Relaxed structures from a DFT study of these cases:
- a 2-atom Zn cluster on bare MgO(100)
- a single Zn adatom on bare MgO(100)
- a 3-atom Zn cluster on bare MgO(100)
- a 4-atom Zn cluster on bare MgO(100)
- a 5-atom Zn cluster on bare MgO(100)
- a 6-atom Zn cluster on bare MgO(100)

They can include metastable forms and reference structures, such as a clean host or a free molecule. Learned potentials proposed many of the starting structures, and made any amorphous part.

A slab (Mg48O48Zn6), relaxed in r2SCAN+rVV10 with the first 32 atoms held:
102
Lattice="11.8655 0 0 0 11.8655 0 0 0 22.7" pbc="T T F"
O 1.465 1.476 2
O 4.431 1.476 2
O 7.398 1.476 2
O 10.364 1.476 2
Mg 2.948 2.96 2.04
Mg 5.915 2.96 2.04
Mg 8.881 2.96 2.04
Mg 11.847 2.96 2.04
O 1.465 4.443 2
O 4.431 4.443 2
O 7.398 4.443 2
O 10.364 4.443 2
Mg 2.948 5.926 2.04
Mg 5.915 5.926 2.04
Mg 8.881 5.926 2.04
Mg 11.847 5.926 2.04
O 1.465 7.409 2
O 4.431 7.409 2
O 7.398 7.409 2
O 10.364 7.409 2
Mg 2.948 8.892 2.04
Mg 5.915 8.892 2.04
Mg 8.881 8.892 2.04
Mg 11.847 8.892 2.04
O 1.465 10.376 2
O 4.431 10.376 2
O 7.398 10.376 2
O 10.364 10.376 2
Mg 2.948 11.859 2.04
Mg 5.915 11.859 2.04
Mg 8.881 11.859 2.04
Mg 11.847 11.859 2.04
Mg 1.461 1.479 4.12
Mg 4.427 1.483 4.118
Mg 7.404 1.481 4.116
Mg 10.364 1.476 4.122
O 2.945 2.962 4.116
O 5.915 2.96 4.115
O 8.884 2.958 4.115
O 11.847 2.959 4.117
Mg 1.463 4.441 4.121
Mg 4.43 4.442 4.123
Mg 7.401 4.439 4.122
Mg 10.366 4.44 4.119
O 2.952 5.932 4.127
O 5.913 5.934 4.132
O 8.881 5.925 4.121
O 11.848 5.923 4.116
Mg 1.459 7.405 4.119
Mg 4.43 7.402 4.116
Mg 7.407 7.401 4.116
Mg 10.365 7.407 4.122
O 2.959 8.895 4.132
O 5.908 8.895 4.136
O 8.875 8.892 4.127
O 11.848 8.892 4.116
Mg 1.458 10.381 4.12
Mg 4.425 10.383 4.108
Mg 7.409 10.379 4.119
Mg 10.364 10.376 4.123
O 2.951 11.854 4.127
O 5.911 11.85 4.126
O 8.878 11.857 4.123
O 11.846 11.861 4.117
Mg 2.917 0.026 6.227
Mg 5.928 0.049 6.197
Mg 8.892 0.001 6.225
O 1.458 1.482 6.234
O 4.427 1.484 6.212
O 7.402 1.481 6.224
O 10.364 1.477 6.236
Mg 2.946 2.962 6.206
Mg 5.914 2.959 6.211
Mg 8.884 2.957 6.208
Mg 11.846 2.959 6.207
O 1.462 4.441 6.235
O 4.426 4.439 6.229
O 7.405 4.432 6.22
O 10.37 4.437 6.232
Mg 2.926 5.905 6.223
Mg 5.924 5.87 6.235
Mg 8.908 5.901 6.217
Mg 11.846 5.923 6.207
O 1.458 7.404 6.223
O 7.405 7.405 6.23
O 10.372 7.403 6.223
Mg 2.889 8.887 6.205
Mg 5.941 8.9 6.185
Mg 8.922 8.892 6.236
Mg 11.842 8.892 6.211
O 1.458 10.379 6.217
O 7.396 10.38 6.238
O 10.367 10.378 6.23
Mg 11.842 11.86 6.209
O 4.429 7.415 6.276
O 4.426 10.386 6.287
Zn 4.593 10.342 8.466
Zn 7.329 7.31 8.573
Zn 4.831 7.503 8.583
Zn 7.326 9.774 8.793
Zn 6.293 0.122 9.291
Zn 2.834 8.835 9.329

A slab (Mg48O48Zn6), relaxed in r2SCAN+rVV10 with the first 32 atoms held:
102
Lattice="11.8655 0 0 0 11.8655 0 0 0 22.7" pbc="T T F"
O 1.465 1.476 2
O 4.431 1.476 2
O 7.398 1.476 2
O 10.364 1.476 2
Mg 2.948 2.96 2.04
Mg 5.915 2.96 2.04
Mg 8.881 2.96 2.04
Mg 11.847 2.96 2.04
O 1.465 4.443 2
O 4.431 4.443 2
O 7.398 4.443 2
O 10.364 4.443 2
Mg 2.948 5.926 2.04
Mg 5.915 5.926 2.04
Mg 8.881 5.926 2.04
Mg 11.847 5.926 2.04
O 1.465 7.409 2
O 4.431 7.409 2
O 7.398 7.409 2
O 10.364 7.409 2
Mg 2.948 8.892 2.04
Mg 5.915 8.892 2.04
Mg 8.881 8.892 2.04
Mg 11.847 8.892 2.04
O 1.465 10.376 2
O 4.431 10.376 2
O 7.398 10.376 2
O 10.364 10.376 2
Mg 2.948 11.859 2.04
Mg 5.915 11.859 2.04
Mg 8.881 11.859 2.04
Mg 11.847 11.859 2.04
Mg 1.464 1.477 4.121
Mg 4.431 1.477 4.12
Mg 7.398 1.477 4.121
Mg 10.364 1.476 4.121
O 2.946 2.961 4.117
O 5.917 2.96 4.116
O 8.883 2.96 4.118
O 11.845 2.96 4.117
Mg 1.463 4.437 4.123
Mg 4.431 4.434 4.121
Mg 7.4 4.437 4.124
Mg 10.364 4.438 4.123
O 2.946 5.934 4.135
O 5.917 5.934 4.135
O 8.877 5.931 4.134
O 11.851 5.931 4.134
Mg 1.462 7.404 4.12
Mg 4.431 7.402 4.114
Mg 7.402 7.404 4.12
Mg 10.364 7.409 4.132
O 2.946 8.887 4.124
O 5.916 8.887 4.123
O 8.877 8.885 4.133
O 11.851 8.886 4.133
Mg 1.458 10.384 4.117
Mg 4.431 10.395 4.108
Mg 7.404 10.384 4.117
Mg 10.364 10.378 4.127
O 2.946 11.859 4.119
O 5.916 11.859 4.119
O 8.883 11.858 4.119
O 11.845 11.858 4.119
Mg 2.936 0.016 6.231
Mg 5.927 0.016 6.231
Mg 8.883 0.001 6.213
Mg 11.845 0.001 6.213
O 1.46 1.478 6.231
O 4.431 1.484 6.222
O 7.403 1.478 6.231
O 10.364 1.476 6.237
Mg 2.946 2.949 6.213
Mg 5.916 2.949 6.212
Mg 8.882 2.952 6.209
Mg 11.847 2.952 6.209
O 1.46 4.435 6.228
O 4.431 4.427 6.216
O 7.403 4.434 6.228
O 10.364 4.434 6.239
Mg 2.953 5.864 6.234
Mg 5.909 5.864 6.235
Mg 8.898 5.901 6.226
Mg 11.831 5.902 6.226
O 4.431 7.427 6.235
O 10.364 7.408 6.245
Mg 2.947 8.937 6.172
Mg 5.915 8.937 6.172
Mg 8.9 8.912 6.236
Mg 11.829 8.912 6.236
O 1.46 10.377 6.214
O 4.431 10.39 6.213
O 7.403 10.377 6.215
O 10.364 10.383 6.242
O 1.47 7.411 6.305
O 7.393 7.411 6.305
Zn 1.884 7.333 8.539
Zn 6.983 7.335 8.534
Zn 4.434 7.466 8.542
Zn 4.434 11.383 8.956
Zn 2.674 9.656 9.052
Zn 6.197 9.657 9.052

A slab (Mg48O48Zn6), relaxed in r2SCAN+rVV10 with the first 32 atoms held:
102
Lattice="11.8655 0 0 0 11.8655 0 0 0 22.7" pbc="T T F"
O 1.465 1.476 2
O 4.431 1.476 2
O 7.398 1.476 2
O 10.364 1.476 2
Mg 2.948 2.96 2.04
Mg 5.915 2.96 2.04
Mg 8.881 2.96 2.04
Mg 11.847 2.96 2.04
O 1.465 4.443 2
O 4.431 4.443 2
O 7.398 4.443 2
O 10.364 4.443 2
Mg 2.948 5.926 2.04
Mg 5.915 5.926 2.04
Mg 8.881 5.926 2.04
Mg 11.847 5.926 2.04
O 1.465 7.409 2
O 4.431 7.409 2
O 7.398 7.409 2
O 10.364 7.409 2
Mg 2.948 8.892 2.04
Mg 5.915 8.892 2.04
Mg 8.881 8.892 2.04
Mg 11.847 8.892 2.04
O 1.465 10.376 2
O 4.431 10.376 2
O 7.398 10.376 2
O 10.364 10.376 2
Mg 2.948 11.859 2.04
Mg 5.915 11.859 2.04
Mg 8.881 11.859 2.04
Mg 11.847 11.859 2.04
Mg 1.456 1.485 4.115
Mg 4.434 1.485 4.118
Mg 7.403 1.482 4.118
Mg 10.362 1.479 4.121
O 2.95 2.953 4.13
O 5.911 2.955 4.126
O 8.879 2.963 4.116
O 11.847 2.961 4.12
Mg 1.462 4.445 4.121
Mg 4.432 4.444 4.123
Mg 7.399 4.444 4.122
Mg 10.361 4.446 4.119
O 2.948 5.927 4.117
O 5.917 5.924 4.117
O 8.881 5.926 4.118
O 11.845 5.928 4.116
Mg 1.459 7.404 4.118
Mg 4.436 7.403 4.119
Mg 7.402 7.406 4.121
Mg 10.363 7.408 4.122
O 2.951 8.902 4.13
O 5.91 8.897 4.127
O 8.882 8.89 4.117
O 11.852 8.895 4.125
Mg 1.456 10.373 4.118
Mg 4.439 10.368 4.108
Mg 7.404 10.371 4.12
Mg 10.364 10.374 4.123
O 2.954 11.853 4.136
O 5.904 11.856 4.131
O 8.88 11.859 4.117
O 11.853 11.858 4.129
Mg 2.936 0.001 6.185
Mg 5.973 0.004 6.205
Mg 11.8 0 6.234
O 1.458 1.483 6.224
O 7.403 1.482 6.224
O 10.355 1.483 6.219
Mg 2.941 3.008 6.236
Mg 5.931 2.977 6.225
Mg 8.881 2.963 6.208
Mg 11.823 2.984 6.216
O 4.435 4.446 6.23
O 7.399 4.444 6.236
O 10.358 4.449 6.231
O 1.458 4.452 6.221
Mg 2.948 5.923 6.212
Mg 5.916 5.922 6.208
Mg 8.882 5.926 6.208
Mg 11.844 5.926 6.208
O 1.46 7.403 6.223
O 4.436 7.402 6.214
O 7.404 7.403 6.233
O 10.363 7.408 6.236
Mg 2.937 8.834 6.201
Mg 5.947 8.86 6.228
Mg 8.885 8.891 6.209
Mg 11.831 8.878 6.227
O 7.404 10.372 6.217
O 10.361 10.372 6.228
Mg 8.886 11.859 6.209
O 4.435 1.472 6.263
O 1.469 10.372 6.254
O 4.44 10.367 6.288
Zn 4.302 10.454 8.454
Zn 1.463 1.491 8.595
Zn 3.958 1.387 8.662
Zn 1.527 10.862 8.682
Zn 2.704 8.742 9.308
Zn 6.012 0.136 9.365

A slab (Mg48O48Zn6), relaxed in r2SCAN+rVV10 with the first 32 atoms held:
102
Lattice="11.8655 0 0 0 11.8655 0 0 0 22.7" pbc="T T F"
O 1.465 1.476 2
O 4.431 1.476 2
O 7.398 1.476 2
O 10.364 1.476 2
Mg 2.948 2.96 2.04
Mg 5.915 2.96 2.04
Mg 8.881 2.96 2.04
Mg 11.847 2.96 2.04
O 1.465 4.443 2
O 4.431 4.443 2
O 7.398 4.443 2
O 10.364 4.443 2
Mg 2.948 5.926 2.04
Mg 5.915 5.926 2.04
Mg 8.881 5.926 2.04
Mg 11.847 5.926 2.04
O 1.465 7.409 2
O 4.431 7.409 2
O 7.398 7.409 2
O 10.364 7.409 2
Mg 2.948 8.892 2.04
Mg 5.915 8.892 2.04
Mg 8.881 8.892 2.04
Mg 11.847 8.892 2.04
O 1.465 10.376 2
O 4.431 10.376 2
O 7.398 10.376 2
O 10.364 10.376 2
Mg 2.948 11.859 2.04
Mg 5.915 11.859 2.04
Mg 8.881 11.859 2.04
Mg 11.847 11.859 2.04
Mg 1.461 1.48 4.12
Mg 4.426 1.482 4.119
Mg 7.403 1.481 4.118
Mg 10.365 1.477 4.122
O 2.945 2.962 4.116
O 5.915 2.959 4.116
O 8.884 2.958 4.116
O 11.848 2.959 4.117
Mg 1.463 4.441 4.121
Mg 4.43 4.441 4.123
Mg 7.401 4.44 4.121
Mg 10.367 4.439 4.119
O 2.952 5.931 4.127
O 5.912 5.933 4.131
O 8.882 5.925 4.12
O 11.849 5.923 4.116
Mg 1.459 7.404 4.119
Mg 4.43 7.401 4.119
Mg 7.406 7.401 4.115
Mg 10.366 7.407 4.122
O 2.959 8.894 4.131
O 5.908 8.896 4.135
O 8.876 8.892 4.128
O 11.848 8.892 4.117
Mg 1.459 10.381 4.12
Mg 4.424 10.383 4.109
Mg 7.407 10.379 4.118
Mg 10.365 10.377 4.123
O 5.912 11.85 4.128
O 2.952 11.854 4.127
O 8.878 11.857 4.125
O 11.846 11.861 4.117
Mg 2.917 0.026 6.227
Mg 5.926 0.049 6.2
Mg 8.895 0.004 6.227
O 1.459 1.483 6.233
O 4.426 1.483 6.213
O 7.402 1.482 6.226
O 10.365 1.477 6.237
Mg 2.946 2.963 6.207
Mg 5.913 2.96 6.212
Mg 8.885 2.958 6.208
Mg 11.846 2.959 6.207
O 1.463 4.441 6.236
O 4.427 4.441 6.23
O 7.405 4.432 6.221
O 10.37 4.437 6.231
Mg 2.929 5.906 6.225
Mg 5.922 5.874 6.234
Mg 8.907 5.901 6.215
Mg 11.847 5.923 6.207
O 1.46 7.404 6.225
O 7.404 7.403 6.228
O 10.373 7.403 6.223
Mg 2.89 8.884 6.205
Mg 5.934 8.895 6.184
Mg 8.925 8.889 6.235
Mg 11.844 8.892 6.212
O 1.459 10.38 6.218
O 7.395 10.379 6.247
O 10.368 10.378 6.232
Mg 11.843 11.861 6.209
O 4.428 7.416 6.273
O 4.424 10.384 6.286
Zn 4.575 10.325 8.459
Zn 7.355 7.318 8.6
Zn 4.854 7.506 8.61
Zn 7.331 9.807 8.773
Zn 6.242 0.129 9.311
Zn 2.829 8.806 9.349

A slab (Mg48O48Zn6), relaxed in r2SCAN+rVV10 with the first 32 atoms held:
102
Lattice="11.8655 0 0 0 11.8655 0 0 0 22.7" pbc="T T F"
O 1.465 1.476 2
O 4.431 1.476 2
O 7.398 1.476 2
O 10.364 1.476 2
Mg 2.948 2.96 2.04
Mg 5.915 2.96 2.04
Mg 8.881 2.96 2.04
Mg 11.847 2.96 2.04
O 1.465 4.443 2
O 4.431 4.443 2
O 7.398 4.443 2
O 10.364 4.443 2
Mg 2.948 5.926 2.04
Mg 5.915 5.926 2.04
Mg 8.881 5.926 2.04
Mg 11.847 5.926 2.04
O 1.465 7.409 2
O 4.431 7.409 2
O 7.398 7.409 2
O 10.364 7.409 2
Mg 2.948 8.892 2.04
Mg 5.915 8.892 2.04
Mg 8.881 8.892 2.04
Mg 11.847 8.892 2.04
O 1.465 10.376 2
O 4.431 10.376 2
O 7.398 10.376 2
O 10.364 10.376 2
Mg 2.948 11.859 2.04
Mg 5.915 11.859 2.04
Mg 8.881 11.859 2.04
Mg 11.847 11.859 2.04
Mg 1.466 1.474 4.121
Mg 4.436 1.473 4.119
Mg 7.396 1.474 4.118
Mg 10.36 1.474 4.119
O 2.943 2.964 4.126
O 5.915 2.957 4.115
O 8.882 2.96 4.12
O 11.851 2.968 4.133
Mg 1.467 4.439 4.122
Mg 4.438 4.441 4.121
Mg 7.399 4.444 4.124
Mg 10.355 4.438 4.119
O 2.935 5.925 4.145
O 5.914 5.926 4.118
O 8.885 5.925 4.124
O 11.858 5.925 4.14
Mg 1.471 7.414 4.114
Mg 4.436 7.41 4.124
Mg 7.397 7.408 4.122
Mg 10.353 7.414 4.118
O 2.944 8.888 4.126
O 5.915 8.894 4.116
O 8.88 8.895 4.116
O 11.851 8.889 4.122
Mg 1.467 10.379 4.12
Mg 4.436 10.377 4.118
Mg 7.397 10.375 4.119
Mg 10.357 10.381 4.115
O 2.95 11.859 4.118
O 5.915 11.858 4.116
O 8.878 11.857 4.114
O 11.848 11.858 4.117
O 1.473 1.47 6.231
O 4.436 1.47 6.234
O 7.393 1.471 6.23
O 10.356 1.464 6.211
Mg 2.98 2.93 6.207
Mg 8.857 2.941 6.214
Mg 11.837 2.903 6.229
Mg 5.921 2.957 6.207
O 4.444 4.428 6.217
O 7.397 4.441 6.231
O 10.354 4.447 6.24
Mg 3.019 5.913 6.247
Mg 5.924 5.925 6.215
Mg 8.857 5.938 6.242
Mg 11.792 5.947 6.197
O 4.44 7.416 6.217
O 7.396 7.413 6.234
O 10.361 7.424 6.215
Mg 2.982 8.926 6.214
Mg 5.921 8.893 6.207
Mg 8.871 8.897 6.208
Mg 11.813 8.939 6.194
O 1.464 10.377 6.229
O 4.438 10.382 6.231
O 7.397 10.375 6.234
O 10.357 10.382 6.23
Mg 2.951 11.858 6.206
Mg 5.917 11.857 6.205
Mg 8.876 11.857 6.203
Mg 11.846 11.858 6.207
O 1.469 4.43 6.306
O 1.46 7.431 6.292
Zn 1.395 7.357 8.439
Zn 1.157 4.6 8.534
Zn 10.545 3.977 8.636
Zn 3.164 5.879 9.44
Zn 10.768 6.228 9.595
Zn 1.152 6.512 10.82

A slab (Mg48O48Zn6), relaxed in r2SCAN+rVV10 with the first 32 atoms held:
102
Lattice="11.8655 0 0 0 11.8655 0 0 0 22.7" pbc="T T F"
O 1.465 1.476 2
O 4.431 1.476 2
O 7.398 1.476 2
O 10.364 1.476 2
Mg 2.948 2.96 2.04
Mg 5.915 2.96 2.04
Mg 8.881 2.96 2.04
Mg 11.847 2.96 2.04
O 1.465 4.443 2
O 4.431 4.443 2
O 7.398 4.443 2
O 10.364 4.443 2
Mg 2.948 5.926 2.04
Mg 5.915 5.926 2.04
Mg 8.881 5.926 2.04
Mg 11.847 5.926 2.04
O 1.465 7.409 2
O 4.431 7.409 2
O 7.398 7.409 2
O 10.364 7.409 2
Mg 2.948 8.892 2.04
Mg 5.915 8.892 2.04
Mg 8.881 8.892 2.04
Mg 11.847 8.892 2.04
O 1.465 10.376 2
O 4.431 10.376 2
O 7.398 10.376 2
O 10.364 10.376 2
Mg 2.948 11.859 2.04
Mg 5.915 11.859 2.04
Mg 8.881 11.859 2.04
Mg 11.847 11.859 2.04
Mg 1.47 1.467 4.119
Mg 4.434 1.472 4.117
Mg 7.392 1.47 4.115
Mg 10.359 1.465 4.117
O 2.94 2.966 4.133
O 5.915 2.961 4.116
O 8.885 2.964 4.122
O 11.848 2.971 4.14
Mg 1.469 4.444 4.12
Mg 4.434 4.443 4.121
Mg 7.394 4.445 4.119
Mg 10.359 4.448 4.115
O 2.943 5.92 4.127
O 5.915 5.928 4.117
O 8.885 5.922 4.126
O 11.849 5.912 4.145
Mg 1.468 7.416 4.12
Mg 4.435 7.415 4.119
Mg 7.396 7.414 4.119
Mg 10.362 7.415 4.123
O 2.951 8.893 4.116
O 5.915 8.892 4.116
O 8.879 8.893 4.116
O 11.848 8.891 4.118
Mg 1.464 10.377 4.123
Mg 4.433 10.375 4.118
Mg 7.397 10.374 4.119
Mg 10.365 10.375 4.122
O 2.948 11.859 4.119
O 5.916 11.856 4.113
O 8.879 11.857 4.116
O 11.847 11.862 4.123
O 1.462 1.469 6.23
O 4.445 1.468 6.21
O 7.391 1.469 6.229
O 10.348 1.472 6.215
Mg 3.003 2.942 6.226
Mg 8.835 2.926 6.193
Mg 11.827 2.898 6.197
Mg 5.915 2.958 6.207
O 7.397 4.441 6.228
O 4.436 4.45 6.231
Mg 5.916 5.928 6.206
Mg 2.981 5.959 6.205
Mg 8.847 5.958 6.215
Mg 11.856 5.998 6.241
O 1.479 7.42 6.217
O 4.438 7.415 6.234
O 7.392 7.415 6.232
O 10.357 7.418 6.217
Mg 2.951 8.9 6.206
Mg 5.916 8.896 6.205
Mg 8.88 8.899 6.207
Mg 11.849 8.903 6.214
O 1.467 10.375 6.231
O 4.436 10.372 6.231
O 7.398 10.375 6.234
O 10.361 10.373 6.234
Mg 2.963 11.841 6.214
Mg 8.877 11.849 6.207
Mg 11.839 11.837 6.239
Mg 5.916 11.854 6.203
O 1.479 4.447 6.322
O 10.346 4.438 6.292
Zn 1.283 4.178 8.51
Zn 10.395 4.389 8.451
Zn 2.02 1.72 8.743
Zn 11.508 1.905 9.43
Zn 11.858 6.189 9.423
Zn 11.38 4.114 10.796

A slab (Mg48O48Zn6), relaxed in PBEsol with the first 32 atoms held:
102
Lattice="11.8655 0 0 0 11.8655 0 0 0 22.7" pbc="T T F"
O 1.465 1.476 2
O 4.431 1.476 2
O 7.398 1.476 2
O 10.364 1.476 2
Mg 2.948 2.96 2.04
Mg 5.915 2.96 2.04
Mg 8.881 2.96 2.04
Mg 11.847 2.96 2.04
O 1.465 4.443 2
O 4.431 4.443 2
O 7.398 4.443 2
O 10.364 4.443 2
Mg 2.948 5.926 2.04
Mg 5.915 5.926 2.04
Mg 8.881 5.926 2.04
Mg 11.847 5.926 2.04
O 1.465 7.409 2
O 4.431 7.409 2
O 7.398 7.409 2
O 10.364 7.409 2
Mg 2.948 8.892 2.04
Mg 5.915 8.892 2.04
Mg 8.881 8.892 2.04
Mg 11.847 8.892 2.04
O 1.465 10.376 2
O 4.431 10.376 2
O 7.398 10.376 2
O 10.364 10.376 2
Mg 2.948 11.859 2.04
Mg 5.915 11.859 2.04
Mg 8.881 11.859 2.04
Mg 11.847 11.859 2.04
Mg 1.457 1.484 4.128
Mg 4.433 1.484 4.131
Mg 7.402 1.481 4.133
Mg 10.363 1.478 4.137
O 2.95 2.955 4.142
O 5.912 2.956 4.139
O 8.879 2.963 4.129
O 11.846 2.961 4.133
Mg 1.463 4.444 4.136
Mg 4.432 4.443 4.138
Mg 7.399 4.444 4.135
Mg 10.362 4.445 4.132
O 2.948 5.927 4.131
O 5.917 5.924 4.13
O 8.881 5.926 4.131
O 11.845 5.928 4.129
Mg 1.46 7.405 4.133
Mg 4.436 7.404 4.134
Mg 7.401 7.406 4.134
Mg 10.364 7.409 4.135
O 2.95 8.9 4.142
O 5.912 8.896 4.139
O 8.883 8.89 4.13
O 11.851 8.894 4.139
Mg 1.457 10.374 4.132
Mg 4.437 10.369 4.121
Mg 7.403 10.371 4.134
Mg 10.364 10.375 4.138
O 2.953 11.854 4.149
O 5.906 11.857 4.142
O 8.88 11.859 4.132
O 11.852 11.857 4.142
Mg 2.936 0.002 6.217
Mg 5.967 0.002 6.23
O 1.458 1.483 6.247
Mg 8.881 2.964 6.231
Mg 11.825 2.982 6.244
Mg 2.949 5.924 6.238
Mg 5.917 5.922 6.231
Mg 8.881 5.926 6.23
Mg 11.843 5.926 6.231
O 4.437 7.4 6.247
Mg 2.939 8.84 6.231
Mg 8.885 8.89 6.231
O 7.406 10.37 6.248
Mg 8.883 11.859 6.239
Mg 11.803 0 6.264
O 4.437 1.474 6.286
O 7.405 1.482 6.258
O 10.354 1.483 6.255
Mg 2.942 3.004 6.263
Mg 5.928 2.975 6.251
O 4.435 4.447 6.262
O 7.399 4.444 6.266
O 10.358 4.449 6.261
O 1.458 4.453 6.253
O 1.46 7.402 6.258
O 7.404 7.403 6.264
O 10.363 7.408 6.266
Mg 5.944 8.862 6.253
Mg 11.832 8.88 6.252
O 1.466 10.37 6.283
O 4.44 10.367 6.307
O 10.36 10.372 6.263
Zn 4.317 10.465 8.511
Zn 1.433 1.536 8.646
Zn 3.939 1.378 8.721
Zn 1.549 10.898 8.738
Zn 6.087 0.189 9.306
Zn 2.685 8.73 9.313

A slab (Mg48O48Zn6), relaxed in rev-vdW-DF2 with the first 32 atoms held:
102
Lattice="11.8655 0 0 0 11.8655 0 0 0 22.7" pbc="T T F"
O 1.465 1.476 2
O 4.431 1.476 2
O 7.398 1.476 2
O 10.364 1.476 2
Mg 2.948 2.96 2.04
Mg 5.915 2.96 2.04
Mg 8.881 2.96 2.04
Mg 11.847 2.96 2.04
O 1.465 4.443 2
O 4.431 4.443 2
O 7.398 4.443 2
O 10.364 4.443 2
Mg 2.948 5.926 2.04
Mg 5.915 5.926 2.04
Mg 8.881 5.926 2.04
Mg 11.847 5.926 2.04
O 1.465 7.409 2
O 4.431 7.409 2
O 7.398 7.409 2
O 10.364 7.409 2
Mg 2.948 8.892 2.04
Mg 5.915 8.892 2.04
Mg 8.881 8.892 2.04
Mg 11.847 8.892 2.04
O 1.465 10.376 2
O 4.431 10.376 2
O 7.398 10.376 2
O 10.364 10.376 2
Mg 2.948 11.859 2.04
Mg 5.915 11.859 2.04
Mg 8.881 11.859 2.04
Mg 11.847 11.859 2.04
Mg 1.459 1.482 4.147
Mg 4.432 1.482 4.147
Mg 7.402 1.48 4.148
O 8.879 2.961 4.148
O 2.948 5.927 4.149
O 5.916 5.925 4.148
O 8.881 5.926 4.149
O 11.845 5.927 4.148
Mg 1.461 7.405 4.149
O 8.882 8.89 4.148
Mg 1.46 10.375 4.148
Mg 4.435 10.372 4.138
O 8.88 11.858 4.149
Mg 10.363 1.478 4.154
O 2.948 2.957 4.156
O 5.913 2.957 4.154
O 11.847 2.96 4.152
Mg 1.462 4.444 4.153
Mg 4.432 4.444 4.152
Mg 7.399 4.443 4.152
Mg 10.363 4.443 4.151
Mg 4.434 7.405 4.151
Mg 7.4 7.406 4.151
Mg 10.364 7.408 4.152
O 2.95 8.899 4.156
O 5.911 8.896 4.154
O 11.85 8.894 4.154
Mg 7.403 10.373 4.151
Mg 10.363 10.376 4.153
O 2.951 11.855 4.162
O 5.908 11.857 4.156
O 11.851 11.857 4.155
Mg 2.939 0.006 6.256
Mg 5.946 0.001 6.257
O 1.463 1.477 6.289
O 4.432 1.475 6.305
O 7.4 1.48 6.292
O 10.357 1.478 6.285
Mg 2.945 2.986 6.28
Mg 5.922 2.97 6.279
Mg 8.882 2.962 6.27
Mg 11.833 2.972 6.283
O 1.463 4.447 6.291
O 4.433 4.445 6.297
O 7.398 4.443 6.298
O 10.36 4.446 6.294
Mg 2.949 5.924 6.274
Mg 5.916 5.923 6.27
Mg 8.882 5.925 6.268
Mg 11.844 5.924 6.269
O 1.462 7.406 6.289
O 4.435 7.407 6.282
O 7.402 7.405 6.295
O 10.364 7.408 6.297
Mg 2.941 8.86 6.257
Mg 5.936 8.872 6.278
Mg 8.884 8.89 6.267
Mg 11.837 8.884 6.278
O 1.468 10.373 6.31
O 4.434 10.373 6.337
O 7.401 10.371 6.28
O 10.363 10.373 6.295
Mg 8.882 11.857 6.277
Mg 11.821 11.863 6.282
Zn 4.421 10.514 8.735
Zn 3.793 1.47 9.05
Zn 1.15 1.583 8.96
Zn 1.516 10.811 9.006
Zn 6.229 0.509 9.389
Zn 2.838 8.533 9.432

A slab (Mg48O48Zn6), relaxed in PBEsol with the first 32 atoms held:
102
Lattice="11.8655 0 0 0 11.8655 0 0 0 22.7" pbc="T T F"
O 1.465 1.476 2
O 4.431 1.476 2
O 7.398 1.476 2
O 10.364 1.476 2
Mg 2.948 2.96 2.04
Mg 5.915 2.96 2.04
Mg 8.881 2.96 2.04
Mg 11.847 2.96 2.04
O 1.465 4.443 2
O 4.431 4.443 2
O 7.398 4.443 2
O 10.364 4.443 2
Mg 2.948 5.926 2.04
Mg 5.915 5.926 2.04
Mg 8.881 5.926 2.04
Mg 11.847 5.926 2.04
O 1.465 7.409 2
O 4.431 7.409 2
O 7.398 7.409 2
O 10.364 7.409 2
Mg 2.948 8.892 2.04
Mg 5.915 8.892 2.04
Mg 8.881 8.892 2.04
Mg 11.847 8.892 2.04
O 1.465 10.376 2
O 4.431 10.376 2
O 7.398 10.376 2
O 10.364 10.376 2
Mg 2.948 11.859 2.04
Mg 5.915 11.859 2.04
Mg 8.881 11.859 2.04
Mg 11.847 11.859 2.04
Mg 1.466 1.474 4.135
Mg 4.436 1.473 4.133
Mg 7.397 1.475 4.132
Mg 10.36 1.474 4.133
O 2.944 2.964 4.138
O 5.915 2.957 4.128
O 8.882 2.96 4.134
O 11.851 2.967 4.145
Mg 1.466 4.439 4.135
Mg 4.437 4.441 4.135
Mg 7.399 4.443 4.138
Mg 10.357 4.439 4.132
O 5.914 5.926 4.131
O 8.884 5.926 4.137
Mg 1.47 7.413 4.126
Mg 4.435 7.41 4.138
Mg 7.397 7.409 4.136
Mg 10.355 7.413 4.134
O 2.944 8.888 4.139
O 5.915 8.894 4.129
O 8.88 8.894 4.129
O 11.851 8.888 4.136
Mg 1.466 10.378 4.134
Mg 4.436 10.377 4.132
Mg 7.397 10.376 4.133
Mg 10.358 10.381 4.13
O 2.95 11.858 4.13
O 5.915 11.858 4.129
O 8.878 11.858 4.127
O 11.848 11.858 4.13
O 2.936 5.925 4.157
O 11.857 5.925 4.156
O 10.356 1.462 6.243
Mg 2.977 2.931 6.233
Mg 8.861 2.942 6.241
Mg 5.921 2.956 6.231
O 4.444 4.428 6.248
Mg 5.923 5.925 6.239
Mg 11.795 5.944 6.236
O 4.441 7.417 6.25
O 10.358 7.426 6.247
Mg 2.98 8.925 6.239
Mg 5.921 8.894 6.231
Mg 8.871 8.897 6.231
Mg 11.815 8.936 6.223
Mg 2.951 11.858 6.23
Mg 5.917 11.858 6.228
Mg 8.876 11.857 6.227
Mg 11.846 11.859 6.231
O 1.473 1.469 6.261
O 4.437 1.47 6.264
O 7.393 1.471 6.261
Mg 11.837 2.908 6.254
O 1.469 4.428 6.33
O 7.396 4.441 6.262
O 10.352 4.446 6.265
Mg 3.013 5.913 6.274
Mg 8.859 5.937 6.263
O 1.463 7.431 6.321
O 7.395 7.413 6.264
O 1.464 10.378 6.26
O 4.438 10.382 6.262
O 7.397 10.376 6.264
O 10.357 10.383 6.26
Zn 1.423 7.366 8.495
Zn 1.177 4.617 8.602
Zn 10.57 3.912 8.712
Zn 3.243 5.869 9.455
Zn 10.812 6.246 9.537
Zn 1.188 6.423 10.848
